First-principles data

InOCl on WSe2 by r2SCAN+rVV10 with HSE06 band edges (remark: this method failed a lab check: barrier for holes) → VBO (WSe2 relative to InOCl) 3.44 eV
HfSiO4(110) (I41/amd) covered by ScAl3(100) (Pm-3m) by r2SCAN+rVV10 with HSE06 band edges (remark: this method failed a lab check: a barrier's change between two metals on one substrate) → barrier height Φ_Bn 1.96 eV, barrier height Φ_Bp 5.33 eV
ZrO2(100) (P42/nmc) covered by RuB2(100) (Pmmn) by r2SCAN+rVV10 with HSE06 band edges (remark: this method failed a lab check: a barrier's change between two metals on one substrate) → barrier height Φ_Bn 1.27 eV, barrier height Φ_Bp 4.43 eV
vertical LaOI/BiOBr heterostructure of monolayers by r2SCAN+rVV10 → interlayer binding energy per unit area 10.2 meV/Å², separation between the two sheets 3.65 Å, interfacial dipole step ΔV 0.00198 eV
C2/c SnNb2O6(100) on Pnma Sr2Sn(100) by r2SCAN+rVV10 → work of separation (WoS) 2.09 J/m2, shortest distance across the interface 2.45 Å, interface dipole barrier 1.46 eV
La2O3(0001) (P-3m1) covered by Ir(110) (Fm-3m) by r2SCAN+rVV10 with HSE06 band edges (remark: this method failed a lab check: a barrier's change between two metals on one substrate) → barrier height Φ_Bn 2.71 eV, barrier height Φ_Bp 2.57 eV
La2O2Te(103) (I4/mmm) grown on DyNiSb(110) (F-43m) by r2SCAN+rVV10 with HSE06 band edges (remark: 4f levels left out) → VBO (La2O2Te relative to DyNiSb) -0.997 eV, CBO (La2O2Te relative to DyNiSb) 1.19 eV
NaHF2(01-12) (R-3m) covered by Cu3Au(100) (Pm-3m) by r2SCAN+rVV10 with HSE06 band edges (remark: this method failed a lab check: a barrier's change between two metals on one substrate) → barrier height Φ_Bn 3.01 eV, barrier height Φ_Bp 6.40 eV
Cu2Mg3(AsO4)3 (C2/c, no. 15) by r2SCAN+rVV10 → V/N 11.7 Å^3/atom
Li2S(110) (Fm-3m) grown on Ba2ZrO4(001) (I4/mmm), lattice match 2 by r2SCAN+rVV10 with HSE06 band edges → VBO (Li2S relative to Ba2ZrO4) 0.348 eV, CBO (Li2S relative to Ba2ZrO4) 0.0625 eV
vertical PtSeTe/ZrS2 heterostructure of monolayers by r2SCAN+rVV10 with HSE06 band edges (remark: unreliable, as it has next to no gap) → CBO (PtSeTe relative to ZrS2) 1.03 eV
film of SiTe2(0001) (P-3m1) on PdSi(111) (Pnma), lattice match 2 by r2SCAN+rVV10 → work of separation (WoS) 1.17 J/m2, shortest distance across the interface 2.65 Å, V_CPD 0.605 eV
film of Ba2ZrS4(001) (I4/mmm) on ThSiO4(110) (I41/amd) by r2SCAN+rVV10 → work of separation (WoS) 0.602 J/m2, shortest distance across the interface 2.58 Å, interface dipole barrier -0.903 eV
film of Nb(110) (Im-3m) on Cu2HgSiTe4(001) (I-42m) by r2SCAN+rVV10 → shortest distance across the interface 2.68 Å, interface dipole barrier 0.136 eV
HfC contact on InGaAs2(110) by r²SCAN → interface energy 0.656 J/m2
film of TiSb2(101) (I4/mcm) on As(0001) (R-3m) by r2SCAN+rVV10 → work of separation (WoS) 0.706 J/m2, shortest distance across the interface 2.71 Å, V_CPD -0.0313 eV
Ag(001) on SiO2(110) (rutile structure) by r2SCAN+rVV10 → separation between the metal and substrate slabs 2.15 Å
Si1−xGex (x = 0.3125)/Ge heterojunction grown on Si(110) by HSE06 + SOC → CBO (Ge relative to Si0.6875Ge0.3125) 0.0773 eV, VBO (Si0.6875Ge0.3125 relative to Ge) -0.752 eV, computed energy gap of Si0.6875Ge0.3125 0.848 eV, computed energy gap of Ge 0.173 eV
Cmcm LaRh(010) on P-3m1 CaMg2Bi2(0001) by r2SCAN+rVV10 (remark: this method failed a lab check: work of separation) → work of separation (WoS) 1.33 J/m2
Al0.25Ga0.75N/GaN on Al0.25Ga0.75N(0001) by HSE06 + SOC (remark: this method failed a lab check: barrier for holes) → VBO (Al0.25Ga0.75N relative to GaN) -0.223 eV
film of FeNi3(111) (Pm-3m) on V2AlC(0001) (P63/mmc) by r2SCAN+rVV10 → work of separation (WoS) 5.13 J/m2, shortest distance across the interface 2.30 Å, V_CPD 0.221 eV
film of NaHoS2(0001) (R-3m) on MgAl2C2(0001) (P-3m1) by r2SCAN+rVV10 → work of separation (WoS) 0.329 J/m2, shortest distance across the interface 2.83 Å, interface dipole barrier -0.804 eV
Cr(110)/A-type sesquioxide-type La2O3(0001) interface by r2SCAN+rVV10 (remark: this method failed a lab check: a work of adhesion's change between two substrates) → interfacial cleavage energy 1.70 J/m2, W_ad (capped at 2γ_metal) 1.70 J/m2, Young contact angle θ_Y 117 degrees
AuTi electrode on a-ZrO2 by r2SCAN with HSE06 band edges (remark: a learned potential made the glass; doubtful) → barrier height Φ_Bp 4.02 eV